Calculated properties

Task: estimate the LAK result for Co6GeSi5 in Pmm2.
Answer: computed bandgap 0.00 eV

Q: What does GFN1-xTB (tight binding) give for GaP in R-3m (+1% biaxial strain in the (11-20) plane, other dimensions held)?
A: The strain energy is 2.303 meV per atom and the half-trace of the in-plane stress tensor (compression negative) is 1.518 GPa.

Task: estimate the BLYP result for TaNbO5 in Pm (remark: doubtful).
Answer: electron effective mass m* 0.54 m₀

Q: What does hybrid DFT (HSE06) give for YScInN3 in C2/m (C2/m-type order, 71% pairs of dissimilar atoms)?
A: The computed bandgap is 2.20 eV.